Computed values

Sr3Zn4Sn4 (space group Immm) | r²SCAN+rVV10 | net spin moment: 0.0 μ_B/atom
YAl7C32N16H32Br24 (space group C2) | r²SCAN+D4 | net spin moment: 0.0 μ_B/atom
In2SnSe (space group P-3m1) | r²SCAN+rVV10 | net spin moment: 0.0 μ_B/atom
La3BiO6 (space group P21/m) | r2SCAN meta-GGA | net spin moment: 0.0 μ_B/atom
BaLa2Ru (space group Pmmn) | DFT (PBEsol) | net spin moment: 0.0 μ_B/atom
Bi4Te3S3 (space group R3m) | HSE06+D3 | net spin moment: 0.0 μ_B/atom
Dy3Cu6Sn5 (space group Immm) | r²SCAN+rVV10 (remark: 4f moments left out) | net spin moment: 0.0 μ_B/atom
Cd5Se4S (space group P3m1) | r2SCAN meta-GGA | net spin moment: 0.0 μ_B/atom